| Crystal | Symmetry | Case | Theory | Remark | Result |
|---|---|---|---|---|---|
| Li8Pb3 | C2/m | (110) surface, 8.1 Å film | PBEsol | - | average DOS within approximately ±0.2 eV of the Fermi level 0.445 states/eV per atom |
| Sc₂GeTe₄(001) surface | No. 2 | 12.8 Å thick film | HSE06 | - | ionization energy 5.25 eV |
| Ni₈ScP₂(001) surface | No. 12 | 6.7 Å thick film | HSE06 | - | average DOS within approximately ±0.2 eV of the Fermi level 0.364 states/eV per atom |
| Pb2SSe | Cm | - | MACE-MPA-0 (machine-learned potential) | - | formation energy -0.56 eV per atom |
| RuTlF6 | R-3m | (11-20) surface, 7.7 Å film | HSE06 | - | largest atomic spin magnetic moment 2.269 μB |
| W₂NbVO₁₀ | No. 99 | neutral O vacancy (Vac_O) (next to 1 Nb), 28-atom simulation cell | TM | doubtful: the moment doesn't fit the electron count, so bands are partly filled on this k-mesh | net spin magnetic moment per cell 0.617 μB; largest atomic spin magnetic moment 0.801 μB |
| ScY₃O₆ | No. 148 | Hf-on-Y substitution (HfY), substitution level 1/12 | PBEsol | - | net spin magnetic moment per cell 1 μB; largest atomic spin magnetic moment 0.149 μB |
| ZrScLuO₅ | No. 36 | neutral Lu vacancy (VLu), 32-atom simulation cell | PBEsol | - | net spin magnetic moment per cell 3 μB; largest atomic spin magnetic moment 0.656 μB |
| La₃PAs₂(001) surface | No. 71 | 12.9 Å thick film | HSE06 | doubtful: the gap is so narrow that the bands may be crossed or inverted | calculated bandgap 0.14 eV |
| GaSr₄Si₃ | No. 25 | As-on-Si substitution (AsSi) (site 1 of 3), substitution level 1/12 | r2SCAN | - | cell length a 4.177 Å; b lattice parameter 4.782 Å; length of lattice vector c 11.46 Å; average distance from the dopant site to its 2 nearest neighbors 2.626 Å; volume change per atom 0.147 % |
| Ti₂TaBa₃O₉ | No. 164 | - | r2SCAN | - | mass per unit volume 7.021 g cm⁻³; avg. NN distance rNN 2.167 Å; cell length a 5.703 Å; length of lattice vector c 6.992 Å; average distance between Ti and its 6 nearest neighbours 2.022 Å; average distance between Ta and its 6 nearest neighbours 2.009 Å |
| In₆N₂P₃Sb | No. 6 | Te-on-P substitution (TeP) (site 2 of 3), substitution level 1/6 | r2SCAN | - | cell length a 5.740 Å; b lattice parameter 4.083 Å; length of lattice vector c 12.27 Å; average distance from the dopant site to its 4 nearest neighbors 2.835 Å; volume change per atom 3.531 % |